Computed values

transition-state theory on rev-vdW-DF2//r2SCAN+rVV10 predicts that the reaction MoCl5 → MoCl4* + Cl* at a full inhibitor layer of acetic acid (bound by AcOH + OH* → C2H3O2* + H2O; 6.7 per nm²) on amorphous HfO2 surface with an OH density of 6.7 nm⁻² (cell footprint 1.19 nm², gas pressure set to 10 Pa) (remark: not checked against measurements; from a constrained structure, not a true saddle; one patch of a glass that a learned potential made; the final products' energy is unknown; with estimated vibrations) has a log10(r_net / s⁻¹) per site at 250 °C, competing reactions neglected of -39.5, a log10(r_net / s⁻¹) per site at 400 °C, competing reactions neglected of -31.2 and a log10(r_net / s⁻¹) per site at 550 °C, competing reactions neglected of -25.9.
transition-state theory on rev-vdW-DF2//r2SCAN+rVV10 gives the reaction Hf(NEtMe)4 → Hf(NEtMe)3* + NEtMe* (Hf(NEtMe)4 = tetrakis(ethylmethylamido)hafnium) at a full inhibitor layer of butanethiol (bound by BuSH → C4H9S* + ½ H2; 5.7 per nm²) on clean (0001) facet of Ru (cell footprint 1.57 nm², gas pressure set to 10 Pa) (remark: not checked against measurements; a surface atom is drawn up, over an unknown barrier; from a constrained structure, not a true saddle; the final products' energy is unknown; the top may be a constrained point on the way into the layer; with estimated vibrations) a log10(r_net / s⁻¹) per site at 150 °C, competing reactions neglected of -90.4, a log10(r_net / s⁻¹) per site at 250 °C, competing reactions neglected of -74.4 and a log10(r_net / s⁻¹) per site at 350 °C, competing reactions neglected of -63.6.
transition-state theory on HSE06-D3(BJ)//r2SCAN+rVV10 gives the reaction Ru(tmm)(CO)3 → Ru(tmm)(CO)2* + CO (Ru(tmm)(CO)3 = tricarbonyl(trimethylenemethane)ruthenium) at a full inhibitor layer of butylphosphonic acid (bound by BuPO3H2 + OH* → PC4H10O3* + H2O; 3.4 per nm²) on amorphous SiO2 surface with an OH density of 4.1 nm⁻² (cell footprint 1.45 nm², gas pressure set to 10 Pa) (remark: not checked against measurements; from a constrained structure, not a true saddle; one patch of a glass that a learned potential made; the final products' energy is unknown; the slab has a lower form; with estimated vibrations) a log10(r_net / s⁻¹) per site at 150 °C, competing reactions neglected of -39.3, a log10(r_net / s⁻¹) per site at 250 °C, competing reactions neglected of -32.2 and a log10(r_net / s⁻¹) per site at 350 °C, competing reactions neglected of -27.3.
transition-state theory on optB88-vdW//r2SCAN+rVV10 predicts that the reaction C2H3O2* + H2O → AcOH + OH* at a full inhibitor layer of acetic acid (bound by AcOH + NH2* → C2H3O2* + NH3; 4.3 per nm²) on amorphous Si3N4 with 4.3 NH2 and 4.3 NH per 100 Å² of surface (cell footprint 1.16 nm², gas pressure set to 10 Pa) (remark: r2SCAN+rVV10 missed its lab check on layers' densities and losses; its edge-sharing tetrahedra may be unusually reactive; one patch of a glass that a learned potential made; the loss may only thin the layer; the saddle covers only part of the step; the slab has a lower form; the top comes before the co-reactant splits) has a log10(r_net / s⁻¹) per site at 150 °C, competing reactions neglected of -4.5, a log10(r_net / s⁻¹) per site at 250 °C, competing reactions neglected of -3.7, a log10(r_net / s⁻¹) per site at 350 °C, competing reactions neglected of -3.1 and a log10(r_net / s⁻¹) per site at 450 °C, competing reactions neglected of -2.7.
transition-state theory on rev-vdW-DF2//r2SCAN+rVV10 gives the reaction [C5H5N]H* + Hf(NMe2)4 → [C5H5N]Hf(NMe2)3* + HNMe2 (Hf(NMe2)4 = tetrakis(dimethylamido)hafnium) at a full inhibitor layer of pyridine (bound by pyridine + H* → C5H6N*; 1.4 per nm²) on amorphous TiO2 surface with an OH density of 4.1 nm⁻² (cell footprint 1.46 nm², gas pressure set to 10 Pa) (remark: not checked against measurements; a lower path may exist; from a constrained structure, not a true saddle; one patch of a glass that a learned potential made; the reference layer relaxed to a lower form; the top may be a constrained point on the way into the layer; with estimated vibrations) a log10(r_net / s⁻¹) per site at 150 °C, competing reactions neglected of 2.1, a log10(r_net / s⁻¹) per site at 250 °C, competing reactions neglected of 1.1 and a log10(r_net / s⁻¹) per site at 350 °C, competing reactions neglected of 0.4.
transition-state theory on rev-vdW-DF2//r2SCAN+rVV10 predicts that the reaction [C2H5O]* + Hf(NEtMe)4 → NEtMe* + [C2H5O]Hf(NEtMe)3 (Hf(NEtMe)4 = tetrakis(ethylmethylamido)hafnium) at a full inhibitor layer of ethanol (bound by EtOH → C2H5O* + ½ H2; 4.7 per nm²), less one molecule per cell, on clean (111) facet of Cu (cell footprint 1.48 nm², gas pressure set to 10 Pa) (remark: not checked against measurements; with estimated vibrations) has a log10(r_net / s⁻¹) per site at 150 °C, competing reactions neglected of -9.4, a log10(r_net / s⁻¹) per site at 250 °C, competing reactions neglected of -8.5 and a log10(r_net / s⁻¹) per site at 350 °C, competing reactions neglected of -7.8.
transition-state theory on r2SCAN+rVV10 predicts that the reaction C10H23OSi* + H* → C10H24OSi at a full inhibitor layer of (dimethylamino)dimethyl(octyl)silane (bound by SiMe2(nOct)(NMe2) + H* → SiC10H23* + C2H7N; 2.7 per nm²) on amorphous Al2O3 with 7.2 OH per nm² (1.11 nm² cell) (remark: this method missed its lab check on layers' densities and losses; crowded by its periodic images; one patch of a glass that a learned potential made; the loss may only thin the layer; the slab has a lower form) has a log10(r_net / s⁻¹) per site at 150 °C, competing reactions neglected of -0.6, a log10(r_net / s⁻¹) per site at 250 °C, competing reactions neglected of 3.6, a log10(r_net / s⁻¹) per site at 350 °C, competing reactions neglected of 6.4 and a log10(r_net / s⁻¹) per site at 450 °C, competing reactions neglected of 8.4.
transition-state theory on r2SCAN+rVV10 gives the reaction Ru(tmm)(CO)3 → Ru(tmm)(CO)2* + CO* (Ru(tmm)(CO)3 = tricarbonyl(trimethylenemethane)ruthenium) at a full inhibitor layer of acetic acid (bound by AcOH → C2H3O2* + ½ H2; 7.4 per nm²), less one molecule per cell, on clean (110) facet of W (cell footprint 1.48 nm², gas pressure set to 10 Pa) (remark: not checked against measurements; a lower path may exist; an unconfirmed saddle; the inhibitors move aside, over an unknown barrier; with estimated vibrations) a log10(r_net / s⁻¹) per site at 150 °C, competing reactions neglected of -25.0, a log10(r_net / s⁻¹) per site at 250 °C, competing reactions neglected of -20.9 and a log10(r_net / s⁻¹) per site at 350 °C, competing reactions neglected of -18.0.
transition-state theory on optB88-vdW//r2SCAN+rVV10 predicts that the reaction Ru(EtCp)(dmpd) → Ru(EtCp)* + dmpd* (Ru(EtCp)(dmpd) = (2,4-dimethylpentadienyl)(ethylcyclopentadienyl)ruthenium) at a full inhibitor layer of acetylacetone (enol) (bound by Hacac → C5H7O2* + ½ H2; 3.4 per nm²) on bare TiN(100) (1.78 nm² cell, gas at 10 Pa) (remark: not checked against measurements; a surface atom is drawn up, over an unknown barrier; from a constrained structure, not a true saddle; its electronic state is in doubt; the final products' energy is unknown; with estimated vibrations) has a log10(r_net / s⁻¹) per site at 150 °C, competing reactions neglected of -75.2, a log10(r_net / s⁻¹) per site at 250 °C, competing reactions neglected of -61.2 and a log10(r_net / s⁻¹) per site at 350 °C, competing reactions neglected of -51.6.